Calculated properties

| formula | symmetry | method | calculated band gap Eg [eV] |
|---|---|---|---|
| hafnium(IV) telluride (HfTe2) | P6_3mc | HSE06 hybrid DFT | 0.06 |
| VO2Br | Cm | r2SCAN+rVV10 | 1.15 |
| Mn3Rh | Immm | r2SCAN meta-GGA | 0.00 |
| LiInP2Se6 | C2 | HSE06 hybrid DFT | 1.97 |